YBO₃ (space group P-1)
functional: r²SCAN
11 component of the elastic stiffness tensor in Voigt notation: 270 GPa
12 component of the elastic stiffness tensor in Voigt notation: 83.3 GPa
13 component of the elastic stiffness tensor in Voigt notation: 95.9 GPa
22 component of the elastic stiffness tensor in Voigt notation: 276 GPa
23 component of the elastic stiffness tensor in Voigt notation: 53.3 GPa
33 component of the elastic stiffness tensor in Voigt notation: 229 GPa

LaNaP₄O₁₂ (space group P2₁/c)
functional: r²SCAN
44 component of the elastic stiffness tensor in Voigt notation: 22.5 GPa
55 component of the elastic stiffness tensor in Voigt notation: 27.1 GPa
66 component of the elastic stiffness tensor in Voigt notation: 37.5 GPa
15 component of the elastic stiffness tensor in Voigt notation: 1.8 GPa
25 component of the elastic stiffness tensor in Voigt notation: 0.3 GPa
35 component of the elastic stiffness tensor in Voigt notation: 2.8 GPa

Bi₂La₂Ba₂P (space group I4/mmm)
functional: r2SCAN+rVV10
11 component of the elastic stiffness tensor in Voigt notation: 101 GPa
12 component of the elastic stiffness tensor in Voigt notation: 9.6 GPa
13 component of the elastic stiffness tensor in Voigt notation: 13.7 GPa
33 component of the elastic stiffness tensor in Voigt notation: 79.5 GPa
44 component of the elastic stiffness tensor in Voigt notation: 10.2 GPa
66 component of the elastic stiffness tensor in Voigt notation: 16.7 GPa

Co₇Hf₄Ge₆ (space group Im-3m)
functional: r²SCAN
11 component of the elastic stiffness tensor in Voigt notation: 304 GPa
12 component of the elastic stiffness tensor in Voigt notation: 110 GPa
44 component of the elastic stiffness tensor in Voigt notation: 121 GPa